Task: estimate the PBEsol result for the band of the Mo-O stretch of O bonded to Al and Mo (mixed with the Al-O stretch of O bonded to Al and Mo; one mode per cell) at the reacting site after the step MoO2Cl2 → MoO2Cl* + Cl* on bare AlN(10-10) (simulation cell of 0.9 nm²) (remark: not checked against measurements; the product may have lower forms; rough, from few k-points).
Answer: infrared intensity (per cell, summed over both in-plane directions) 970 km/mol

Q: What does PBEsol give for the band of the As-H stretch of AsH2 bonded to Ge (the lower in wavenumber of 2 such; one mode per cell) at the reacting site after the step AsH3(g) → AsH2* + H* (at neighbouring atoms of two dimers in one row (bare Ge and bare Ge)) on bare silicon (001) surface with a 2×1 reconstruction (simulation cell of 2.4 nm²) (remark: not checked against measurements; the product may have lower forms; rough, from few k-points)?
A: The infrared intensity (per cell, summed over both in-plane directions) is 3.2 km/mol.

Q: What does PBEsol give for the band of the symmetric C-O stretch of O bonded to C and Hf (mixed with the C-C stretch of C bonded to C and two O; skeletal bend at C bonded to C and two O; one mode per cell) at the reacting site after the step OH* + CF3COOH → O2CCF3* + H2O on hydroxylated monoclinic HfO2(-111), with 2.3 terminal OH and 2.3 bridging OH per nm² (1.3 nm² cell) (remark: not checked against measurements; the product may have lower forms)?
A: The infrared intensity (per cell, field normal to the surface) is 37 km/mol.

Q: What does rev-vdW-DF2 give for the band of the symmetric C-H stretch of CH2 bonded to C and N (mixed with the symmetric C-H stretch of CH3 bonded to N; 2 modes per cell) at the reacting site before the step O-H* + O-Hf(NEtMe)3* → (O)2Hf(NEtMe)2* + HNEtMe (earlier: Hf(NEtMe)4 binds at O-H and loses NEtMe as HNEtMe) on amorphous SiO2 surface model (OH coverage = 4.1 nm⁻²) (simulation cell of 1.5 nm²) (remark: not checked against measurements; one small patch, and a learned potential made the glass)?
A: The infrared intensity (per cell, field normal to the surface) is 62 km/mol.

Task: estimate the rev-vdW-DF2 result for the band of the symmetric Ru-O stretch of O bonded to C and three Ru (mixed with the skeletal bend at Ru bonded to O and 9 Ru; motion of the slab's own bonds; one mode per cell) at the reacting site before the step OMe* + H* → MeOH (earlier: MeOH dissociates at a bond to H) on uncovered (0001) face of ruthenium (simulation cell of 1.0 nm²) (remark: not checked against measurements).
Answer: infrared intensity (per cell, field normal to the surface) 0.3 km/mol

Q: What does rev-vdW-DF2 give for the band of the torsion of NH2 bonded to N (mixed with the skeletal bend at Mo bonded to four F and two N; one mode per cell) at the reacting site after the step N-MoF5* + N2H4 → N-MoF4(NHNH2)* + HF (earlier: MoF6 binds at N-H and loses F as HF; one surface proton had also moved) on β-Si3N4(0001) with 6.0 NH2 and 6.0 NH per nm² (1.5 nm² cell) (remark: not checked against measurements; the product may have lower forms; less sure, as it couples to atoms that were held)?
A: The infrared intensity (per cell, field normal to the surface) is 0.3 km/mol.

Task: estimate the rev-vdW-DF2 result for the band of the C-H stretch of CH3 bonded to N (the lower in wavenumber of 2 such; 2 modes per cell) at the reacting site after the step Ge-H* + SiMe3(NMe2) → Ge-NMe2* + SiHMe3 on Ge(100)-(2×1), with one H on each dimer atom (1.3 nm² cell) (remark: not checked against measurements; the product may have lower forms).
Answer: infrared intensity (per cell, field normal to the surface) 12 km/mol

Q: What does PBEsol give for the band of the antisymmetric C-H stretch of CH3 bonded to Si (6 modes per cell) at the reacting site after the step O-H* + SiMe3(NMe2) → O-SiMe3* + HNMe2 on hydroxylated MgO(111), with 13.1 bridging OH per nm² (simulation cell of 0.9 nm²) (remark: not checked against measurements; the product may have lower forms)?
A: The infrared intensity (per cell, field normal to the surface) is 26 km/mol.

Task: estimate the r2SCAN+rVV10 result for the band of the Si-Si stretch of Si bonded to three C and Si (mixed with the motion of the slab's own bonds; one mode per cell) at the reacting site after the step Si-H* + SiMe3(NMe2) → Si-SiMe3* + HNMe2 on hydrogen-covered (100) face of Si0.5Ge0.5 (2×1 phase, one H bound to each dimer atom) (simulation cell of 1.2 nm²) (remark: not checked against measurements; this method's intensities are noisy on Si and Ge, and weak ones by twofold or more; one random arrangement of the alloy; the product may have lower forms).
Answer: infrared intensity (per cell, field normal to the surface) 0.1 km/mol